Calculated properties

## Co2FeSi (Fm-3m), Ge substituting for Si, 25% Ge
LDA (VWN) results
net spin magnetization integrated over the cell: 20.53 μB
max. atomic spin moment m<sub>s</sub>: 2.677 μB

## CoFe (#221)
DFT (PBEsol) results
unit cell dimension a: 2.797 Å
crystal density: 8.708 g/cc
avg. NN distance r<sub>NN</sub>: 2.422 Å
shortest interatomic distance d<sub>min</sub>: 2.422 Å
expt.: a = 2.855 Å (CsCl type (B2)), density 8.23 g/cm³ (wairauite, calculated from X-ray cell)

## Ta2AsP (Imm2), (010) surface, 8.5 Å film
DFT (PBE) results
avg. NN distance r<sub>NN</sub>: 2.534 Å
geometric slab thickness excluding atomic radii: 7.098 Å
shortest interatomic distance d<sub>min</sub>: 2.458 Å

## CoNiB (#46)
DFT (PBEsol) results
heat of formation: -0.30 eV per atom

## Pb<sub>3</sub>Sn<sub>2</sub>S<sub>5</sub> (#12), substitutional Se impurity at the S site (site 1 of 3), 1 out of 15
MS2 results
remark: doubtful: it includes the strain energy of another functional's geometry
substitution energy E<sub>sub</sub>: -0.16 eV

## GaAl<sub>5</sub>As<sub>4</sub>Sb<sub>2</sub> (#1), neutral antisite As on the Al sublattice (site 3 of 5), 24-atom simulation cell
DFT (PBEsol) results
mean radial displacement of the defect's first coordination shell (positive outward): 0.115 Å
largest host-atom relaxation distance: 0.125 Å

## Mg<sub>4</sub>S<sub>2</sub>SeTe (#156)
DFT (PBE) results
computed band-gap energy: 1.33 eV

## SnGeSi<sub>4</sub>O<sub>12</sub> (#5)
SCAN results
remark: doubtful
hole effective mass (harmonic mean over directions): 3.158 m_e